Relaxed structures from a DFT study of these cases:
- trimethylindium adsorbed on a full inhibitor layer of butanethiol (bound by BuSH → C4H9S* + ½ H2; 5.6 per nm²) on bare TiN(100)
- the reaction [C4H9S]* + InMe3 → Me* + [C4H9S]InMe2 (InMe3 = trimethylindium) at a full inhibitor layer of butanethiol (bound by BuSH → C4H9S* + ½ H2; 5.6 per nm²) on bare TiN(100)
- trimethylindium adsorbed on a full inhibitor layer of butanethiol (bound by BuSH → C4H9S* + ½ H2; 5.6 per nm²), less one molecule per cell, on bare TiN(100)
- the reaction [C4H9S]* + InMe3 → Me* + [C4H9S]InMe2 (InMe3 = trimethylindium) at a full inhibitor layer of butanethiol (bound by BuSH → C4H9S* + ½ H2; 5.6 per nm²), less one molecule per cell, on bare TiN(100)
- the reaction InMe3 → InMe2* + Me* (InMe3 = trimethylindium) at a full inhibitor layer of butanethiol (bound by BuSH → C4H9S* + ½ H2; 5.6 per nm²), less one molecule per cell, on bare TiN(100)
- the reaction InMe3 → C3H8In* + H* (by C-H scission, on the surface's metal atoms; InMe3 = trimethylindium) at a full inhibitor layer of butanethiol (bound by BuSH → C4H9S* + ½ H2; 5.6 per nm²), less one molecule per cell, on bare TiN(100)

They can include metastable forms and reference structures, such as a clean host or a free molecule. Learned potentials proposed many of the starting structures, and made any amorphous part.

A slab (C39H90InN80S9Ti80), relaxed in r2SCAN+rVV10 with the first 80 atoms held:
299
Lattice="13.3585 0 0 0 13.3585 0 0 0 30" pbc="T T F"
N 0 0 6
N 6.679 0 6
Ti 4.676 0.668 6
Ti 11.355 0.668 6
N 2.672 1.336 6
N 9.351 1.336 6
Ti 0.668 2.004 6
Ti 7.347 2.004 6
N 5.343 2.672 6
N 12.023 2.672 6
Ti 3.34 3.34 6
Ti 10.019 3.34 6
N 1.336 4.008 6
N 8.015 4.008 6
Ti 6.011 4.676 6
Ti 12.691 4.676 6
N 4.008 5.343 6
N 10.687 5.343 6
Ti 2.004 6.011 6
Ti 8.683 6.011 6
N 0 6.679 6
N 6.679 6.679 6
Ti 4.676 7.347 6
Ti 11.355 7.347 6
N 2.672 8.015 6
N 9.351 8.015 6
Ti 0.668 8.683 6
Ti 7.347 8.683 6
N 5.343 9.351 6
N 12.023 9.351 6
Ti 3.34 10.019 6
Ti 10.019 10.019 6
N 1.336 10.687 6
N 8.015 10.687 6
Ti 6.011 11.355 6
Ti 12.691 11.355 6
N 4.008 12.023 6
N 10.687 12.023 6
Ti 2.004 12.691 6
Ti 8.683 12.691 6
Ti 0 0 8.112
Ti 6.679 0 8.112
N 4.676 0.668 8.112
N 11.355 0.668 8.112
Ti 2.672 1.336 8.112
Ti 9.351 1.336 8.112
N 0.668 2.004 8.112
N 7.347 2.004 8.112
Ti 5.343 2.672 8.112
Ti 12.023 2.672 8.112
N 3.34 3.34 8.112
N 10.019 3.34 8.112
Ti 1.336 4.008 8.112
Ti 8.015 4.008 8.112
N 6.011 4.676 8.112
N 12.691 4.676 8.112
Ti 4.008 5.343 8.112
Ti 10.687 5.343 8.112
N 2.004 6.011 8.112
N 8.683 6.011 8.112
Ti 0 6.679 8.112
Ti 6.679 6.679 8.112
N 4.676 7.347 8.112
N 11.355 7.347 8.112
Ti 2.672 8.015 8.112
Ti 9.351 8.015 8.112
N 0.668 8.683 8.112
N 7.347 8.683 8.112
Ti 5.343 9.351 8.112
Ti 12.023 9.351 8.112
N 3.34 10.019 8.112
N 10.019 10.019 8.112
Ti 1.336 10.687 8.112
Ti 8.015 10.687 8.112
N 6.011 11.355 8.112
N 12.691 11.355 8.112
Ti 4.008 12.023 8.112
Ti 10.687 12.023 8.112
N 2.004 12.691 8.112
N 8.683 12.691 8.112
Ti 4.689 0.652 10.22
Ti 11.371 0.674 10.226
N 2.674 1.339 10.238
Ti 0.643 1.996 10.222
Ti 7.358 2.015 10.231
Ti 3.354 3.352 10.241
N 1.331 4.007 10.235
Ti 5.994 4.666 10.239
Ti 12.67 4.678 10.242
Ti 1.985 6.021 10.223
Ti 8.691 6.013 10.23
Ti 4.683 7.342 10.226
Ti 11.336 7.345 10.231
Ti 0.672 8.697 10.217
Ti 7.33 8.675 10.232
Ti 3.33 10.006 10.231
Ti 10.033 10.028 10.222
Ti 6.027 11.36 10.221
Ti 12.679 11.356 10.234
Ti 2.016 12.675 10.209
Ti 8.672 12.688 10.241
N 6.684 0.009 10.264
N 9.36 1.33 10.283
N 5.344 2.662 10.274
N 12.022 2.676 10.259
Ti 10.029 3.333 10.263
N 8.014 4.015 10.275
N 3.994 5.349 10.27
N 10.682 5.34 10.252
N 6.678 6.667 10.266
N 13.344 6.689 10.266
N 2.673 8.008 10.262
N 9.341 8.025 10.265
N 12.025 9.347 10.265
N 5.336 9.357 10.266
N 1.331 10.692 10.264
N 8.022 10.677 10.269
N 4.017 12.008 10.262
N 10.682 12.033 10.265
N 0.011 13.348 10.273
N 11.425 0.684 12.249
Ti 2.678 1.348 12.224
Ti 1.329 4.011 12.234
N 0.723 8.712 12.244
N 6.074 11.384 12.248
N 2.074 12.71 12.231
N 4.625 0.629 12.286
N 0.697 1.993 12.325
N 7.405 2.037 12.262
N 5.923 4.633 12.278
N 12.697 4.685 12.348
N 1.923 5.994 12.276
N 8.719 6.046 12.262
Ti 13.339 6.724 12.348
N 11.297 7.342 12.289
N 4.727 7.376 12.257
N 7.274 8.648 12.288
N 3.274 9.988 12.293
N 10.078 10.052 12.26
N 12.632 11.331 12.299
N 8.616 12.658 12.293
Ti 6.676 0.029 12.384
Ti 9.371 1.313 12.385
Ti 5.337 2.643 12.373
Ti 12.055 2.654 12.397
N 3.33 3.339 12.421
N 10.009 3.317 12.373
Ti 7.992 4.029 12.372
Ti 10.695 5.346 12.352
Ti 3.98 5.353 12.37
Ti 6.683 6.659 12.381
Ti 2.678 7.994 12.369
Ti 9.335 8.038 12.368
Ti 12.036 9.34 12.381
Ti 5.332 9.37 12.371
Ti 1.336 10.714 12.377
Ti 8.032 10.668 12.366
Ti 4.034 11.997 12.363
Ti 10.691 12.047 12.385
Ti 0.033 13.332 12.383
H 10.246 4.373 14.255
H 0.761 4.108 14.405
S 10.295 0.005 14.51
S 6.367 1.399 14.542
S 7.448 5.44 14.513
H 11.723 5.458 14.542
S 3.571 6.834 14.502
S 13.001 8.275 14.548
S 8.93 9.389 14.511
S 4.954 10.803 14.502
S 0.98 12.137 14.503
H 1.842 1.72 14.72
C 10.694 5.211 14.787
S 12.43 2.438 14.951
H 10.017 6.035 14.957
H 5.201 4.754 15.102
C 0.607 3.398 15.236
H 1.361 6.202 15.233
H 6.752 8.558 15.155
H 2.78 10.022 15.205
H 12.176 11.346 15.232
H 8.184 12.423 15.234
H 2.742 3.092 15.387
H 10.835 7.707 15.382
H 4.335 0.491 15.519
C 1.818 2.506 15.488
C 6.155 4.832 15.635
C 2.342 6.261 15.715
C 7.704 8.713 15.676
C 3.743 10.174 15.704
C 13.143 11.501 15.72
C 9.164 12.586 15.698
C 11.82 7.771 15.839
C 5.355 0.668 15.875
H 6.453 3.83 15.938
H 9.584 11.602 15.919
H 2.633 5.255 16.031
H 8.067 7.728 15.981
H 4.102 9.192 16.02
H 0.156 10.522 16.028
H 0.441 4.053 16.096
H 5.79 13.045 16.081
H 12.11 6.769 16.161
H 8.265 2.936 16.361
H 12.61 0.042 16.537
H 5.625 6.712 16.526
H 7.104 10.579 16.543
In 10.869 3.877 16.577
H 1.913 8.171 16.579
H 3.171 12.061 16.552
H 8.456 0.958 16.723
C 6.033 5.749 16.844
H 11.304 9.639 16.761
H 2.45 0.993 16.865
C 1.755 1.836 16.854
C 2.281 7.197 16.914
C 7.531 9.628 16.877
C 3.605 11.114 16.892
C 13.039 12.458 16.894
C 9.052 0.077 16.953
H 0.759 1.41 16.97
H 4.769 2.433 16.954
C 5.382 1.543 17.125
C 11.731 8.675 17.052
H 10.048 0.443 17.232
C 8.848 3.368 17.171
H 7.035 5.948 17.239
H 0.692 12.681 17.244
H 6.404 1.908 17.284
H 3.293 7.353 17.301
H 8.517 9.854 17.297
H 4.601 11.346 17.286
H 8.399 4.321 17.459
H 12.728 8.873 17.46
H 4.163 4.983 17.573
H 0.377 6.519 17.612
H 5.663 8.799 17.551
H 1.755 10.288 17.611
H 9.878 7.786 17.684
H 11.211 11.705 17.754
H 3.038 3.204 17.946
H 7.437 12.349 17.856
H 8.844 2.704 18.034
C 2.041 2.767 18.019
C 5.177 5.148 17.951
C 1.385 6.653 18.017
C 6.656 9.013 17.964
C 2.75 10.522 18.006
H 1.32 3.581 18.064
C 10.857 8.021 18.121
C 12.229 11.946 18.076
C 8.44 12.689 18.13
H 5.576 4.163 18.209
H 3.902 0.457 18.264
H 12.905 4.809 18.344
H 1.738 5.655 18.301
H 7.076 8.044 18.252
H 3.184 9.567 18.319
H 9.018 11.781 18.329
C 4.924 0.82 18.389
C 12.078 4.107 18.378
H 11.301 7.058 18.403
H 12.663 11.011 18.446
H 5.544 13.285 18.525
H 12.461 3.125 18.662
H 11.741 0.55 18.864
H 2.163 12.391 18.945
H 1.979 2.234 18.97
H 4.729 7.005 18.995
H 0.939 8.524 19.032
H 6.049 10.845 18.968
H 10.206 9.839 19.115
H 7.792 1.084 19.22
H 11.38 4.432 19.154
C 5.12 6.007 19.208
C 6.517 9.886 19.203
C 2.616 11.434 19.218
C 12.187 12.969 19.204
C 1.318 7.527 19.262
C 8.369 0.175 19.392
C 10.673 8.882 19.363
C 5.01 1.684 19.642
H 4.339 2.542 19.585
H 6.115 6.131 19.642
H 7.493 10.098 19.647
H 13.196 13.196 19.561
H 9.367 0.477 19.719
H 2.307 7.646 19.713
H 3.592 11.646 19.661
H 6.02 2.07 19.79
H 11.634 9.101 19.835
H 4.479 5.554 19.968
H 0.661 7.083 20.013
H 5.902 9.396 19.962
H 1.989 10.979 19.988
H 10.043 8.385 20.103
H 11.605 12.609 20.055
H 7.896 12.989 20.213
H 4.74 1.112 20.532

A slab (C33H75N80S8Ti80), relaxed in r2SCAN+rVV10 with the first 80 atoms held:
276
Lattice="13.3585 0 0 0 13.3585 0 0 0 30" pbc="T T F"
N 0 0 6
N 6.679 0 6
Ti 4.676 0.668 6
Ti 11.355 0.668 6
N 2.672 1.336 6
N 9.351 1.336 6
Ti 0.668 2.004 6
Ti 7.347 2.004 6
N 5.343 2.672 6
N 12.023 2.672 6
Ti 3.34 3.34 6
Ti 10.019 3.34 6
N 1.336 4.008 6
N 8.015 4.008 6
Ti 6.011 4.676 6
Ti 12.691 4.676 6
N 4.008 5.343 6
N 10.687 5.343 6
Ti 2.004 6.011 6
Ti 8.683 6.011 6
N 0 6.679 6
N 6.679 6.679 6
Ti 4.676 7.347 6
Ti 11.355 7.347 6
N 2.672 8.015 6
N 9.351 8.015 6
Ti 0.668 8.683 6
Ti 7.347 8.683 6
N 5.343 9.351 6
N 12.023 9.351 6
Ti 3.34 10.019 6
Ti 10.019 10.019 6
N 1.336 10.687 6
N 8.015 10.687 6
Ti 6.011 11.355 6
Ti 12.691 11.355 6
N 4.008 12.023 6
N 10.687 12.023 6
Ti 2.004 12.691 6
Ti 8.683 12.691 6
Ti 0 0 8.112
Ti 6.679 0 8.112
N 4.676 0.668 8.112
N 11.355 0.668 8.112
Ti 2.672 1.336 8.112
Ti 9.351 1.336 8.112
N 0.668 2.004 8.112
N 7.347 2.004 8.112
Ti 5.343 2.672 8.112
Ti 12.023 2.672 8.112
N 3.34 3.34 8.112
N 10.019 3.34 8.112
Ti 1.336 4.008 8.112
Ti 8.015 4.008 8.112
N 6.011 4.676 8.112
N 12.691 4.676 8.112
Ti 4.008 5.343 8.112
Ti 10.687 5.343 8.112
N 2.004 6.011 8.112
N 8.683 6.011 8.112
Ti 0 6.679 8.112
Ti 6.679 6.679 8.112
N 4.676 7.347 8.112
N 11.355 7.347 8.112
Ti 2.672 8.015 8.112
Ti 9.351 8.015 8.112
N 0.668 8.683 8.112
N 7.347 8.683 8.112
Ti 5.343 9.351 8.112
Ti 12.023 9.351 8.112
N 3.34 10.019 8.112
N 10.019 10.019 8.112
Ti 1.336 10.687 8.112
Ti 8.015 10.687 8.112
N 6.011 11.355 8.112
N 12.691 11.355 8.112
Ti 4.008 12.023 8.112
Ti 10.687 12.023 8.112
N 2.004 12.691 8.112
N 8.683 12.691 8.112
Ti 4.682 0.652 10.218
Ti 11.361 0.658 10.208
N 2.675 1.338 10.234
Ti 0.663 1.988 10.222
Ti 7.36 2.018 10.238
N 12.021 2.678 10.239
Ti 3.363 3.354 10.236
Ti 10.009 3.36 10.237
N 1.328 4.007 10.241
Ti 6.003 4.67 10.239
Ti 12.659 4.711 10.219
N 10.684 5.342 10.242
Ti 1.989 6.02 10.22
Ti 8.709 6.012 10.237
Ti 4.685 7.34 10.235
Ti 11.329 7.335 10.239
Ti 0.666 8.692 10.226
Ti 7.332 8.672 10.239
Ti 3.329 10.002 10.233
Ti 10.035 10.031 10.229
Ti 6.029 11.356 10.225
Ti 12.68 11.359 10.235
Ti 2.014 12.673 10.202
Ti 8.669 12.689 10.236
N 6.681 0.011 10.266
N 9.357 1.337 10.273
N 5.347 2.663 10.27
N 8.009 4.019 10.277
N 3.999 5.347 10.265
N 6.684 6.668 10.279
N 13.344 6.695 10.268
N 2.673 8.006 10.268
N 9.342 8.029 10.274
N 12.023 9.346 10.272
N 5.337 9.353 10.267
N 1.329 10.688 10.267
N 8.021 10.678 10.271
N 4.017 12.004 10.259
N 10.681 12.032 10.267
N 0.01 13.351 10.26
N 11.433 0.697 12.233
Ti 2.671 1.342 12.22
Ti 12.04 2.673 12.228
Ti 1.327 4.006 12.224
N 2.071 12.707 12.218
N 4.612 0.621 12.252
N 7.417 2.039 12.29
N 10.016 3.327 12.342
N 5.932 4.636 12.288
N 12.704 4.678 12.33
N 1.917 5.988 12.256
N 8.74 6.046 12.274
N 11.294 7.327 12.308
N 4.724 7.373 12.288
N 7.278 8.65 12.297
N 0.72 8.713 12.253
N 3.27 9.983 12.282
N 10.08 10.06 12.256
N 12.636 11.338 12.31
N 6.069 11.385 12.266
N 8.622 12.669 12.299
Ti 6.667 0.035 12.37
Ti 9.368 1.327 12.375
N 0.673 2.005 12.387
Ti 5.342 2.655 12.375
N 3.328 3.334 12.425
Ti 8.014 4.034 12.387
Ti 3.988 5.338 12.375
Ti 6.675 6.657 12.389
Ti 13.328 6.726 12.356
Ti 2.682 7.978 12.359
Ti 9.339 8.042 12.376
Ti 5.335 9.368 12.377
Ti 12.041 9.359 12.391
Ti 1.327 10.719 12.372
Ti 8.03 10.68 12.375
Ti 4.029 11.982 12.355
Ti 10.686 12.068 12.373
Ti 0.031 13.347 12.366
Ti 10.708 5.329 12.545
S 10.289 0.193 14.501
S 6.117 1.419 14.51
S 7.537 5.434 14.533
S 3.513 6.6 14.519
S 8.92 9.501 14.513
S 4.887 10.721 14.518
S 0.982 12.265 14.503
C 10.968 4.939 14.638
S 12.95 8.308 14.557
H 3.899 0.504 14.83
H 10.854 3.865 14.828
H 1.315 5.67 14.904
H 11.969 5.24 14.957
H 2.708 9.814 15.054
H 5.369 4.582 15.178
H 10.217 5.455 15.239
H 6.747 8.683 15.178
H 8.097 12.785 15.157
H 10.781 7.608 15.335
H 12.174 11.547 15.278
C 4.734 0.771 15.492
C 2.224 5.781 15.512
C 3.638 9.973 15.612
C 6.316 4.757 15.699
C 7.695 8.86 15.696
C 9.032 12.994 15.688
H 2.586 4.778 15.764
C 11.738 7.807 15.822
C 13.133 11.757 15.761
H 4.014 8.985 15.891
H 5.07 13.191 15.942
H 6.697 3.784 16.02
H 8.063 7.889 16.037
H 3.87 2.65 16.09
H 9.382 12.048 16.109
H 12.095 6.864 16.238
H 0.14 10.817 16.182
H 8.481 1.616 16.301
H 12.599 0.382 16.392
H 5.724 6.644 16.536
H 1.455 7.526 16.48
H 7.075 10.755 16.495
H 2.873 11.746 16.547
C 4.285 1.751 16.562
H 11.122 9.739 16.552
C 8.819 0.684 16.768
C 1.921 6.579 16.772
C 3.382 10.824 16.846
C 12.985 12.819 16.84
H 2.412 0.764 16.904
C 6.117 5.684 16.889
C 11.56 8.815 16.944
C 7.505 9.818 16.864
H 5.154 2.082 17.139
H 0.615 13.056 17.248
H 9.776 0.904 17.254
H 0.099 5.534 17.268
H 2.865 6.835 17.264
H 8.484 10.066 17.291
H 4.339 11.121 17.29
H 6.86 13.352 17.316
H 7.089 5.889 17.354
H 12.538 9.081 17.363
H 1.618 9.74 17.437
C 3.258 1.127 17.499
H 4.207 4.872 17.457
H 5.633 8.994 17.527
H 9.685 8.02 17.634
H 11.073 12.168 17.579
C 7.806 0.238 17.815
C 1.031 5.836 17.76
C 5.17 5.096 17.929
C 2.553 10.085 17.892
H 3.701 0.243 17.971
C 10.673 8.247 18.05
C 6.614 9.233 17.953
C 12.073 12.374 17.976
H 2.28 2.957 18.112
H 1.528 4.909 18.063
H 3.087 9.178 18.2
H 5.564 4.134 18.277
H 7.035 8.279 18.29
H 8.15 12.668 18.285
H 7.228 2.236 18.423
H 11.086 7.288 18.383
H 12.439 11.424 18.382
C 2.767 2.091 18.567
H 11.642 1.013 18.709
H 0.222 7.605 18.722
H 4.563 6.987 18.807
H 6.027 11.128 18.836
H 1.695 11.841 18.833
C 7.571 1.302 18.878
H 10.128 10.152 18.94
C 0.728 6.675 18.994
C 11.987 0.049 19.091
C 4.958 6.018 19.122
C 6.449 10.167 19.143
C 2.251 10.943 19.113
H 2.044 1.618 19.234
H 3.596 2.46 19.176
C 10.534 9.183 19.242
H 8.494 1.523 19.42
H 12.968 0.21 19.547
H 1.651 6.944 19.514
H 6.821 0.988 19.607
H 5.9 6.206 19.645
H 7.413 10.371 19.616
H 3.174 11.266 19.601
H 0.089 6.14 19.699
H 11.506 9.369 19.707
H 4.257 5.588 19.841
H 1.657 10.398 19.85
H 5.789 9.738 19.901
H 11.3 13.093 19.879
H 9.873 8.766 20.004

A molecule (C6H15InS), relaxed in r2SCAN+rVV10:
23
C6H15InS
C 1.976 -0.44 1.117
C 2.143 -1.104 -0.244
C 2.14 -0.12 -1.409
C 0.883 0.735 -1.527
S -0.623 -0.27 -1.837
H 2.068 -1.167 1.926
H 2.732 0.333 1.277
H 0.997 0.034 1.216
H 1.345 -1.836 -0.396
H 3.084 -1.661 -0.265
H 2.993 0.563 -1.308
H 2.285 -0.667 -2.345
H 0.979 1.419 -2.371
H 0.74 1.342 -0.633
In -2.052 0.165 0.045
C -3.866 -0.997 0.005
H -3.824 -1.767 0.777
H -3.981 -1.477 -0.965
H -4.73 -0.364 0.201
C -1.401 1.631 1.489
H -0.541 2.196 1.131
H -2.218 2.321 1.697
H -1.131 1.132 2.42
